Q: What does HSE06 give for AlCsF4 (P4/mmm)?
A: The net magnetization is 0.00 μ_B/atom.